Formula; Symmetry; Method; Remark; Formation energy [eV per atom]
V4GaC2As; P-6m2, no. 187; SOGGA; -; -0.62
AgGaP2Se5S; P1, no. 1; SevenNet-0+D3(BJ) (machine-learned potential); -; -0.25
KTlS3; Cmc21; r2SCAN+D4+SOC; -; -0.65
Cd3SSeTe; P3m1, no. 156; PBEsol; -; -0.50
K3YLu2Te6; C2/m, no. 12; r2SCAN; -; -1.62
Be3Hg2SSe4; R3m, no. 160; BEEF-vdW; -; -0.39
NaIrTe2; R3m; BLYP; -; -0.39
YHfN; P-6m2, no. 187; r2SCAN+SOC; -; -1.15
Sn7Se2Te5; C2/m, no. 12; r2SCAN; doubtful: it includes the strain energy of another functional's geometry; -0.28
Ti6Cd2Cu; Fmmm, no. 69; HSE06; -; -0.06
Ga3AlPBi2As; Pmm2, no. 25; r2SCAN; -; -0.19
LaGa2AlSb4; C2/m; LDA; doubtful: it includes the strain energy of another functional's geometry; -0.18
Ba2AuIn3; Cm, no. 8; PBEsol; -; -0.56
TaNbTiSnS8; P-1, no. 2; rVV10; -; -1.01
Zr3Ir2PdAl3; P-62m, no. 189; OFR2; -; -0.92
Lu2NS; P6_3/mmc, no. 194; r2SCAN-L; doubtful: it includes the strain energy of another functional's geometry; -1.98
NaCaLuH6; P-6, no. 174; PET-OMat-S (machine-learned potential); -; -0.53
Li3Ag3In2Al4Se12; I-4, no. 82; r2SCAN; -; -0.94
HfTe4; P4/mcc; LAK; -; -0.47
CaMgTl2Cl6; R-3, no. 148; LDA; -; -1.83
YBiO2F2; P-4m2, no. 115; SevenNet-0 (machine-learned potential); -; -2.77
Si3Sn; Pm-3m; SevenNet-0 (machine-learned potential); -; 0.54
Hf4CN3; I4/mmm, no. 139; r2SCAN; -; -1.75
NbW; Pm-3m, no. 221; HSE06; doubtful: it includes the strain energy of another functional's geometry; -0.02